We ran DFT (LDA) on an isolated sheet of PbSnS2 in Amm2 (5-layer slab) and found that its cleavage energy is 0.6 J/m2.
We ran r²SCAN+D3(BJ) on a bromine dopant on a selenium site (BrSe) (site 1 of 2) in Mo2SSe2Te in P3m1 (substitution level 1/8) (remark: doubtful) and found that its net spin moment of the cell is 0.186 μB and its largest spin moment on one atom is 0.045 μB.